## tetragonal VK3O4 in I-42m, no. 121
r²SCAN results
maximum polar-mode LO frequency ωLO: 861 cm⁻¹

## trigonal AlBiTeO6 in P-31c, no. 163
r²SCAN results
phonon cutoff frequency: 760 cm⁻¹
first moment of the normalized phonon density of states: 395 cm⁻¹
Debye temp. (from avg. phonon frequency): 757 K
largest gap in the phonon spectrum: 13 cm⁻¹
zero-point energy: 73.4 meV/atom
mass-specific isochoric heat capacity at 298 K: 0.354 J g⁻¹ K⁻¹

## triclinic SrBi6O20P4 in P-1, no. 2
r²SCAN results
electronic part of the relative permittivity (εel): 4.16
ε_ionic: 29.7
refractive index (RI): 2.04
birefringence δ: 0.060
electronic zero-frequency reflectivity R(0): 0.117
optical polarizability: 52.1 Å³ per formula unit

## tetragonal Ca11Si4O18S in I4/mmm, no. 139, n-type carriers
HSE06 + spin-orbit coupling results
S (900 K, doping 1e+18 cm⁻³): -535 uV/K
S (900 K, doping 1e+19 cm⁻³): -338 uV/K
S (900 K, doping 1e+20 cm⁻³): -157 uV/K